Computed values

GW (G₀W₀@r2SCAN) run on Al4GaN5 in I4/m, uniaxial [001] strain of +1% finished: computed lowest direct bandgap = 5.573 eV
r²SCAN run on SnTi2ZrS8 in P2/m, -0.75% (001) biaxial strain finished: computed lowest direct bandgap = 0.638 eV